We ran PBEsol on the manganese chromium sulfide MnCr2S4 (space group C2/m, No. 12) and found that its E_f is -0.7 eV per atom.

We ran r2SCAN+rVV10 on FeBiO2S (space group P4mm, No. 99) (remark: not the ground state; doubtful: it includes the strain energy of another functional's geometry) and found that its E_f is -1.2 eV per atom.